Task: estimate the WC result for tetragonal IrPt10Rh [I4/mmm, #139] (remark: doubtful: it includes the strain energy of another functional's geometry).
Answer: enthalpy of mixing ΔH_mix from the P4/mmm end members RhPt5 and IrPt5 -2.712 meV atom⁻¹